DFT results

Within r2SCAN+U with independent particles and HSE06's gap, at long wavelengths, Ti2VO5 (space group #15) (gap: HSE06, wavelength: 589, thickness: 30) is found to have a zero-frequency IPA refractive index n(0) of 2.88 and a static birefringence Δn (IPA) of 0.510.

Within r2SCAN with independent particles and r2SCANh's gap, at long wavelengths, ZnInGaTe4 (space group #82) (gap: own, wavelength: 589, thickness: 500) is found to have a zero-frequency IPA refractive index n(0) of 2.89 and a static birefringence Δn (IPA) of 0.043.

Within r2SCAN with independent particles and G0W0's gap, at long wavelengths, Ba2In2O5 (space group Ima2) (gap: G0W0, wavelength: 589, thickness: 500) is found to have a zero-frequency IPA refractive index n(0) of 1.95 and a static birefringence Δn (IPA) of 0.074.

Within r2SCAN with independent particles and HSE06's gap, at long wavelengths, gamma-Ag2WO4 (gap: HSE06, wavelength: 589, thickness: 500) is found to have a zero-frequency IPA refractive index n(0) of 2.03 and a static birefringence Δn (IPA) of 0.000.

BaV3O8 (space group P21/m) (gap: HSE06, wavelength: 365, thickness: 500) was studied in r2SCAN+U with independent particles and HSE06's gap, at long wavelengths, where its zero-frequency IPA refractive index n(0) equals 2.14 and its static birefringence Δn (IPA) equals 0.161.

Within r2SCAN+U with independent particles and HSE06's gap, at long wavelengths, V3MoO6 (space group #146) (gap: HSE06, wavelength: 589, thickness: 50) is found to have a zero-frequency IPA refractive index n(0) of 2.44 and a static birefringence Δn (IPA) of 0.027.

Within r2SCAN with independent particles and r2SCANh's gap, at long wavelengths, Mg2Sn2AsP3 (space group #5) (gap: own, wavelength: 1550, thickness: 500) is found to have a zero-frequency IPA refractive index n(0) of 2.85 and a static birefringence Δn (IPA) of 0.038.

monoclinic Cu2GeS3 (gap: own, wavelength: 589, thickness: 500) was studied in r2SCAN with independent particles and r2SCANh's gap, at long wavelengths, where its zero-frequency IPA refractive index n(0) equals 3.045 and its static birefringence Δn (IPA) equals 0.109.